antipolar Pbca-Hf₀.₇₅Zr₀.₂₅O₂ with 12.5% of the host cations replaced by yttrium and 3.12% of the oxygen sites left vacant to compensate, fully relaxed, single Hf₂₁Zr₇Y₄O₆₂ SQS; LDA; pseudocubic short-axis length: 5.008 Å; pseudocubic lattice parameter b_pc, with a_pc ≤ b_pc ≤ c_pc: 5.067 Å; pseudocubic long-axis length: 5.198 Å
monoclinic (P21/c) ZrO2 with Sc on 12.5% of the cation sites and compensating vacancies on 3.12% of the O sites, clamped to the polar phase's (001) plane at -2% biaxial strain, in its own lowest orientation, one quasi-random Zr28Sc4O62 cell; r2SCAN+rVV10 (remark: not checked against measurements); pseudocubic short-axis length: 4.963 Å; pseudocubic lattice parameter b_pc, with a_pc ≤ b_pc ≤ c_pc: 5.127 Å; pseudocubic long-axis length: 5.381 Å